DFT results

Compound & Case & Method & Remark & Result \\
\hline
cyclo[CCH2CH2CHCHCH2CH2CH](ads) on Ir(100) & - & optB88-vdW//rev-vdW-DF2 & the same calculation in rev-vdW-DF2 missed its lab check; some starts fell apart, so it may be short-lived & E_form using CH4 gas and H2 gas as references 5.90 eV \\
CH3CH(CH3)N adsorbed on Al/Cu-terminated θ-CuAl2 (101) slab & - & r2SCAN+rVV10//rev-vdW-DF2 & the same calculation in rev-vdW-DF2 missed its lab check & formation energy relative to CH4(g), NH3(g) and H2(g) 1.42 eV \\
Ru(cyclo[CH2CHCHCHCHCH])(PhEt) adsorbed on Ru(10-11) & PhEt: ethylbenzene & optB88-vdW//rev-vdW-DF2 & the same calculation in rev-vdW-DF2 missed its lab check; an adsorbate's ring lies on the surface, and has nearly left its metal & formation energy w.r.t. Ru(s) + CH4(g) + H2(g) 10.05 eV \\
SiH3 adsorbed on Ni-terminated δ-Ni2Si(100) (axes b < a < c) precovered with 22.9 Ni per nm² & 1.05 nm² cell & RPBE//rev-vdW-DF2 & the same calculation in rev-vdW-DF2 missed its lab check on clean surfaces & E_form using SiH4 gas and H2 gas as references -1.69 eV; change in adsorption energy relative to the clean surface (positive = weaker binding) -0.39 eV \\
N on O's site near the interface of amorphous HfO2 on amorphous In3GaZn2O8 & 0.5 Å into the amorphous In3GaZn2O8 from interface 1, at a site bonded to 1 Ga + 1 Hf + 1 Zn, Fermi level at the VBM of amorphous In3GaZn2O8, against N2 molecules and O2 molecules & HISS & one site in one model; includes a wider rearrangement of the stack; not checked against measurements & defect formation energy in charge state -1 7.65 eV \\
Ru(PF3)4 on Al/Ru-terminated RuAl(110) & - & rev-vdW-DF2 & this method missed its lab check; some starts fell apart, so it may be short-lived & formation energy taking Ru(s), HF(g), PH3(g) and H2(g) as the reference states -10.12 eV \\
interstitial C near the interface of SiO2 on 4H-SiC(11-20) & 4.6 Å into the amorphous SiO2 from interface 2, bonded to 1 O + 1 Si at charge +2, bonded to 1 O + 2 Si at charge -2, Fermi level at the VBM of 4H-SiC, against graphite & HISS & one site in one model; includes a wider rearrangement of the stack; not checked against measurements & defect formation energy in charge state +1 4.26 eV; defect formation energy in charge state 0 4.81 eV \\
an O vacancy near the interface of orthorhombic HfO2(100) on amorphous SiO2 & 0.3 Å into the orthorhombic HfO2 from interface 2, at a site bonded to 2 Hf + 1 Si, Fermi level at the VBM of orthorhombic HfO2, against O2 molecules & hybrid DFT (HSE06) & one site in one model; a nearby site is lower; a lower state of another sort isn't counted; not checked against measurements & defect formation energy in charge state +1 3.08 eV \\
CH3CHCH3/Ni2Al3(10-11) (Al-terminated) & - & RPBE//rev-vdW-DF2 & the same calculation in rev-vdW-DF2 missed its lab check & E_form using CH4 gas and H2 gas as references 1.95 eV \\
Cu(CF3C(O)CC(CF3)O)(cod) adsorbed on Al/Cu-terminated η2-CuAl(001) (axes b < c < a) & cod: 1,5-cyclooctadiene & rev-vdW-DF2 & this method missed its lab check; some starts fell apart, so it may be short-lived & formation energy referenced to solid Cu and gas-phase CH4, H2O, HF and H2 15.69 eV \\
an As vacancy near the interface of HfO2 on GaAs(110) & 0.9 Å into the GaAs from interface 1, the upper (110) face of GaAs against HfO2, at a site bonded to 3 Ga + 1 Hf, Fermi level at the VBM of GaAs, against grey As & HISS & one site in one model; the defect moves or rebonds away from this site; includes a wider rearrangement of the stack; not converged with the cell's size; not checked against measurements & defect formation energy in charge state -2 4.60 eV; defect formation energy in charge state -3 5.74 eV \\
cyclo[CCH2CH2CHCHCH2CH2CH] coadsorbed with 15.0 preadsorbed O atoms per nm² on Rh(211) & 1.07 nm² cell & rev-vdW-DF2 & this method missed its lab check on clean surfaces; the surface itself rearranges; the search may have missed a lower arrangement of the layer & E_form using CH4 gas and H2 gas as references 7.81 eV; change in adsorption energy relative to the clean surface (positive = weaker binding) 2.01 eV \\